r2SCAN+rVV10 gives AgMoPO4F2 (I-4) a highest magnetic moment on any atom of 0.50 μ_B, a net magnetization of 0.00 T and an energy of the lowest non-ferromagnetic order relative to the ferromagnetic state of -4 meV per magnetic atom.
DFT-r2SCAN gives Mo3MnIr12 (P-6m2) (remark: the magnetic order is undecided) a highest magnetic moment on any atom of 3.73 μ_B, a net magnetization of 0.00 T, an abs(P(EF)) of 0.00 % and an energy of the lowest non-ferromagnetic order relative to the ferromagnetic state of -1 meV per magnetic atom.
DFT-r2SCAN gives orthorhombic Mn2CoGe2 (Pnma, orthorhombic) a highest magnetic moment on any atom of 3.42 μ_B, a net magnetization of 1.26 T, an abs(P(EF)) of 27 % and an energy of the lowest non-ferromagnetic order relative to the ferromagnetic state of 53 meV per magnetic atom.
r2SCAN+U predicts that monoclinic SrMnO2(SO4) (P2_1, monoclinic) (remark: the magnetic order is undecided) has a highest magnetic moment on any atom of 2.72 μ_B, a net magnetization of 0.30 T and an energy of the lowest non-ferromagnetic order relative to the ferromagnetic state of 0.0 meV per magnetic atom.
r2SCAN+U predicts that tetragonal MgVO2 (P4/mmm, tetragonal) has a highest magnetic moment on any atom of 2.18 μ_B, a net magnetization of 0.00 T and an energy of the lowest non-ferromagnetic order relative to the ferromagnetic state of -220 meV per magnetic atom.
r2SCAN+rVV10 predicts that tetragonal Ba2Mn2BeAs2Te2 (P-4m2, tetragonal) has a highest magnetic moment on any atom of 3.92 μ_B, a net magnetization of 0.00 T and an energy of the lowest non-ferromagnetic order relative to the ferromagnetic state of -453 meV per magnetic atom.
r2SCAN+rVV10 gives triclinic TcCCl7 (P-1, triclinic) a highest magnetic moment on any atom of 1.86 μ_B, a net magnetization of 0.00 T and an energy of the lowest non-ferromagnetic order relative to the ferromagnetic state of -3 meV per magnetic atom.
DFT-r2SCAN predicts that tetragonal Mg2FeZnGe2 (P4/nmm, tetragonal) has a highest magnetic moment on any atom of 2.66 μ_B, a net magnetization of 0.00 T, an abs(P(EF)) of 0.00 % and an energy of the lowest non-ferromagnetic order relative to the ferromagnetic state of -25 meV per magnetic atom.
r2SCAN+U+rVV10 predicts that BaFe2O3(OH)2·7H2O (P-1) has a highest magnetic moment on any atom of 3.70 μ_B, a net magnetization of 0.00 T and an energy of the lowest non-ferromagnetic order relative to the ferromagnetic state of -237 meV per magnetic atom.
DFT-r2SCAN gives tetragonal K2PtO4 (I4/mmm, tetragonal) a highest magnetic moment on any atom of 0.47 μ_B and a net magnetization of 0.00 T.
DFT-r2SCAN predicts that triclinic CuHf2O5 (P-1, triclinic) has a highest magnetic moment on any atom of 0.64 μ_B, a net magnetization of 0.00 T and an energy of the lowest non-ferromagnetic order relative to the ferromagnetic state of -59.3 meV per magnetic atom.
r2SCAN+rVV10 gives NaVSe2 (R-3m) (remark: the magnetic order is undecided) a highest magnetic moment on any atom of 1.90 μ_B and a net magnetization of 0.28 T.
DFT-r2SCAN predicts that Zr5FeAu2 (Fmmm) has a highest magnetic moment on any atom of 2.66 μ_B, a net magnetization of 0.00 T, an abs(P(EF)) of 0.00 % and an energy of the lowest non-ferromagnetic order relative to the ferromagnetic state of -26 meV per magnetic atom.
DFT-r2SCAN gives Fe2Pd3 (Cmcm) a highest magnetic moment on any atom of 3.42 μ_B, a net magnetization of 1.24 T, an abs(P(EF)) of 49 % and an energy of the lowest non-ferromagnetic order relative to the ferromagnetic state of 42 meV per magnetic atom.
r2SCAN+U predicts that monoclinic CaFeO2 (C2/m, monoclinic) has a highest magnetic moment on any atom of 3.44 μ_B, a net magnetization of 0.00 T and an energy of the lowest non-ferromagnetic order relative to the ferromagnetic state of -1 meV per magnetic atom.
DFT-r2SCAN gives trigonal Ni3AlO6 (P-3m1, trigonal) (remark: the magnetic order is undecided) a highest magnetic moment on any atom of 1.62 μ_B, a net magnetization of 0.36 T, an abs(P(EF)) of 100 % and an energy of the lowest non-ferromagnetic order relative to the ferromagnetic state of 1 meV per magnetic atom.